{"formula": "WC", "sg": "P-6m2", "case": "randomly placed Cu atoms on W sites, 11.8 per 100 lattice sites, or 24% of the W sites", "xc": "DFT-PBEsol", "smallest nearest-neighbour separation between copper atoms [Å]": 2.57, "d_min(Cu–W) [Å]": 2.69, "d_min(Cu–C) [Å]": 2.02, "smallest nearest-neighbour separation between tungsten atoms [Å]": 2.77, "d_min(W–C) [Å]": 2.04, "smallest nearest-neighbour separation between carbon atoms [Å]": 2.43}